Computed values

* Cm InGa3N4(010) [wurtzite (11-20)] grown on Pmc21 InGaN2(100) [wurtzite (11-20)]: r2SCAN+rVV10 with HSE06 band edges valence offset (film less substrate) -0.08 eV, conduction offset (film less substrate) 0.51 eV
* Fm-3m Al(111) on a Pbcm TlF(100) substrate: r2SCAN+rVV10 (remark: this method failed a lab check: work of separation) work of separation 0.37 J/m²